scalar-relativistic PBE0 predicts that a free pair of neutral germanium and gold atoms (collision treated classically, repulsive wall only, lowest state found, as a function of relative translational energy) (remark: not checked against measurements) has an elastic momentum-transfer cross section Q_m at 100 eV of 4.75 Å², an elastic momentum-transfer cross section Q_m at 300 eV of 3.12 Å², an elastic momentum-transfer cross section Q_m at 1000 eV of 1.76 Å² and an elastic momentum-transfer cross section Q_m at 3000 eV of 0.978 Å².
transition-state theory on optB88-vdW//r2SCAN+rVV10 predicts that the reaction C2H3O2* + H2O → AcOH + OH* at a full inhibitor layer of acetic acid (bound by AcOH + OH* → C2H3O2* + H2O; 4.5 per nm²) on hydroxylated m-ZrO2(-111) with 4.5 bridging OH/nm² (1.33 nm² surface unit cell, gas-phase pressure of 10 Pa) (remark: r2SCAN+rVV10 missed its lab check on layers' densities and losses) has an Arrhenius activation energy for desorption of the gaseous product at 250 °C of 0.94 eV and a log10 k_des (k_des in s⁻¹) for the gaseous product at 250 °C of 9.6.
r2SCAN on r2SCAN+rVV10 geometries gives a surface Rh atom (bonded to H and 9 Rh, and to C of the adsorbate; level with the adsorbate-free surface's top heavy atom) beside intact adsorbed MgCp2 on pristine Rh(111) (surface coverage 1.01 nm⁻²) (remark: partly dissociated, with a bond stretched by over 18%; at best metastable, as a reacted form is lower) a ground-state Bader charge of Rh of -0.01 e and a Q_Bader of Rh (final state, incl. core-hole charge) of -0.12 e.
ωB97M-V//ωB97X-D3(BJ) predicts that the gas-phase dissociation SiF3(NEt2)⁻ → SiF2(NEt2) + F⁻ (remark: not checked against measurements; the ion is at best metastable; a dipole-bound anion wouldn't show in this basis) has an E_diss at 0 K of 2.87 eV.
LC-ωPBE-D3(BJ)/SMD//B3LYP-D4 predicts that the aqueous oxidation of the Si-H bond of Si(SiH3)3-H (a cluster model of silicon) by H2O2 with H3O⁺ (3 more explicit waters, c(etchant) = 1 mol/L, etchant preassembled, oxidation in one step) (remark: this method missed its lab check) has a Gibbs energy of activation at 25 °C taken as the largest increase from the reactants or any preceding minimum of 160.8 kJ mol⁻¹ and a decadic logarithm of the Eyring–Polanyi rate per bond in s⁻¹ at 25 °C with the pre-formed etchant complex at 1 mol dm⁻³ of -15.4.
ωB97M-V//r2SCAN+rVV10 predicts that the ligand transfer F* + SiHCl(CH3)2 → Cl* + SiHF(CH3)2, which hands Cl to a top Al atom (originally bonded to 2 O and 2 F) on a-Al2O3 surface, F surface density 7.2 nm⁻² (1.11 nm² slab cell) (remark: not checked against measurements; one patch of a glass that a learned potential made; the surface is metastable, as it has a lower form) has an adsorption energy before reaction (negative if bound) of -0.92 eV, a ΔE_rxn (separated reactants → separated products) of -0.17 eV, a final-state energy before desorption, relative to the separated reactants of -0.59 eV and an energy to desorb the gaseous product of 0.42 eV.
LC-ωPBE-D3(BJ)/SMD//B3LYP-D4 gives Ge–S bond oxidation in GeH2(OH)-SGeH3 (GeS2 cluster model) by aqueous H2O2 (1 M etchant, +3 explicit H2O, multi-step oxidation) (remark: this method missed its lab check) a ΔG(TS4) vs. separated reactants (Ge-S breaks, H transfer, 25 °C) of -88.9 kJ mol⁻¹ and a G(product complex) − G(separated reactants) at 25 °C of -156.2 kJ mol⁻¹.
ωB97M-V//ωB97X-D3(BJ) predicts that the gas-phase oxidative addition Ir(acac)(cod) + NH3 → IrH(acac)(NH2)(cod) (acac: acetylacetonate, cod: 1,5-cyclooctadiene) (remark: this method missed its lab check on activation energies) has a ΔH‡(298 K) relative to separated reactants on the singlet surface of 136.5 kJ mol⁻¹.
PBEsol (partly with r2SCAN force constants) + T-matrix and Boltzmann transport gives a strontium atom occupying a gallium lattice site in zinc-blende GaAs (charge state -1, off-center Sr, free-carrier scattering neglected) (remark: the same calculation in r2SCAN missed its lab check on dopants that give free carriers; the defect's scattering is probably a little low; from a small supercell, whose images affect the defect strongly; rough, as an atom is too loosely held to be harmonic) a critical defect concentration for a 10% drop in κ_L at 300 K of 1.9e+18 cm⁻³ and a critical defect concentration for a 50% drop in κ_L at 300 K of 4.3e+19 cm⁻³.
DFT-r2SCAN predicts that phosphorus at an interstitial site in 3C-SiC (space group F-43m, #216) (in the q = +5 charge state) has a separation between the phosphorus atom and each of its 2 nearest carbon atoms of 1.75 Å, a longitudinal force constant Φ_L(P–C) for the 2 C atoms nearest to P of 14.2 eV/Å², a 3rd to 4th shortest P–C interatomic distance of 1.91 Å, a spring constant for stretching between phosphorus and the 3rd to 4th closest carbon atoms of 4.1 eV/Å², a minimum phosphorus–silicon separation r_min of 2.40 Å and a radial force constant of the shortest P–Si pair of 8.4 eV/Å².
LAK predicts that C on O's site in a stack of amorphous Ta2O5 between TiN(001) electrodes with 5.2 more O per nm² (in the electrode's outer plane at interface 1, at a site bonded to 1 Ta + 1 Ti, 8.6×10¹³ per cm²) (remark: one site in one model; the defect moves or rebonds away from this site; includes a wider rearrangement of the stack; only its sign was checked against measurements) has a ΔΦ_B,n (> 0 when the effective work function increases) of 0.02 eV.
DFT-r2SCAN gives interstitial H in amorphous In-Ga oxide (In:Ga = 1:5) (charge +1, as a hydroxyl whose O is bonded to Ga at 1.90 Å, In at 2.27 Å, In at 2.35 Å, with the next O 2.16 Å from H) (remark: a learned potential made the glass; this method's wavenumbers just missed their lab check) a harmonic vibrational frequency of the O-H stretch of 3606 1/cm, a length of the O–H bond of 0.972 Å and a Bader net charge on hydrogen of 0.59 e.
r2SCAN on HSE06 geometries gives a boron atom occupying a silicon lattice site paired with a fluorine atom occupying an oxygen lattice site in α-quartz SiO2 (space group P3_221, #154) (charge -1, spin 1/2, about C1 symmetry, nucleus: O with 2 Si at 1.60 to 1.65 Å, 1.65 Å from the atom with the most spin, the higher in isotropic coupling's size of 2 such) (remark: this charge is never the stable one; in a test radical the isotropic part was over 25% off the all-electron value) an isotropic hyperfine interaction with the oxygen-17 nucleus of -62.1 MHz and a ¹⁷O anisotropic HFCC A_aniso (A∥ = A_iso + 2A_aniso) of -5.38 MHz.
r2SCAN+rVV10 gives the reaction C=C + HF → C(F)-CH of one molecule with one C=C bond in C96H54 model of a-C:H at 36 at% H (at one 1.34 Å bond picked as typical, with the attacked C bonded to 3 C, and the double bond's other C to 1 H and 2 C at angles of 118° and 118° to the bond, at the transition state) (remark: the glass is a bond-switching model) a magnitude of the imaginary frequency with all other glass atoms fixed of 1204 1/cm, a distance from the attacked C to the double bond's other C of 1.40 Å, a distance of the molecule's fluorine atom from the attacked carbon atom of 2.18 Å, a distance between the F of the molecule and the transferred H of 1.38 Å and a distance from the double bond's other C to the transferred H of 1.26 Å.
ωB97M-V//PBE0-D3(BJ) predicts that the gas-phase reaction PH2(iBu) → PH + isobutane (remark: not checked against measurements; the program warned about an electronic state; the products need a change of spin) has a single-step enthalpy barrier at 298 K of 254.1 kJ mol⁻¹, a Gibbs free energy of activation at 298 K and 1 bar (one step) of 252 kJ mol⁻¹, a Gibbs free energy of activation at 500 K and 1 bar (one step) of 251 kJ mol⁻¹ and a Gibbs free energy of activation at 700 K and 1 bar (one step) of 251 kJ mol⁻¹.
DFT (LDA) predicts that polar orthorhombic (Pca21) ZrO2 with Gd on 6.25% of the cation sites and Nb on 6.25% of the cation sites (stress-free, one Zr28Gd2Nb2O64 SQS, homogeneous ferroelectric reversal, oxygen shifting across the cation planes via the Pbcm phase) (remark: the same calculation in r2SCAN+rVV10 missed its lab check; real films switch at far lower fields) has a homogeneous-switching coercive field from the path's steepest slope, forward of 14.2 MV/cm and an ideal coercive field from the steepest point of the switching energy profile, backward of 14.3 MV/cm.